Simulation summary

PbSr4O6 in No. 167
functional: optPBE-vdW
average volume per atom: 17 Å³/atom

Bi5InMg6 in No. 2
functional: PET-MAD-S 1.6 (machine-learned potential)
softest optical mode frequency at q = 0 (negative if unstable): 24.84 1/cm

(110)-oriented RhVSb surface in No. 216, 10.6 Å film
functional: LDA
vacuum work function: 4.4 eV

MgVO3 in Cmcm, Ca substituting for Mg, 1 in 6
functional: GGA-PBEsol
net magnetic moment of the simulation cell (spin only): 6 μB
largest on-site spin moment: 0.770 μB

CrW2TaN4 in No. 1, neutral W vacancy (VW) (site 2 of 2), 32-atom cell
functional: AM05
mean density of states in a window of roughly ±0.4 eV centred on EF: 0.345 states/eV per atom
spin polarization ratio near the Fermi energy: -1.25 %
net magnetic moment of the simulation cell (spin only): 0.932 μB
largest on-site spin moment: 2.360 μB

(100)-oriented GaRhRuTa surface in No. 119, 10.3 Å film
functional: r²SCAN
surface formation energy: 2.6 J/m2

ZnMoNb2 in No. 123
functional: PET-OMat-S (machine-learned potential)
VRH shear modulus G: 58.73 GPa
E_Hill: 157.3 GPa
C11: 263.5 GPa
C12: 126.9 GPa
C13: 119.3 GPa
C33: 217.8 GPa

Pd9VHf2 in No. 123, neutral antisite Pd on the Hf sublattice (Pd(Hf)), 24-atom cell, from the pure elements
functional: r²SCAN
remark: doubtful
defect formation enthalpy ΔHf: 3.3 eV

(110)-oriented Pt5Fe4Nb surface in No. 123, 7.7 Å film
functional: r²SCAN
average nearest-neighbour interatomic distance: 2.647 angstrom
film thickness (nucleus to nucleus): 6.143 angstrom
minimum distance between any two atoms: 2.608 angstrom

La3AuS6 in P-1, (110) surface, 10.7 Å film
functional: r²SCAN
computed smallest valence-to-conduction band gap at the same k-point: 0.964 eV

Rh5Mg2B2Ge in No. 127, Ga at the Ge position (GaGe), 1 in 4
functional: GGA-PBEsol
ΔE_sub: -0.2 eV

Pt2IBr2Cl3 in No. 9
functional: GGA-PBEsol
alloy formation enthalpy from the C2/c parent compounds PtI2Br and PtBrCl2: 4.856 meV per atom